Simulation summary

HSE06 at r2SCAN's lattice predicts that the Sc$_\text{Hf}$-C$_\text{O}$ associate in monoclinic hafnia (net charge 0, oxygen site of coordination number 3, defect symmetry C1) has a carbon–oxygen bond distance in the defect center of 1.384 Å.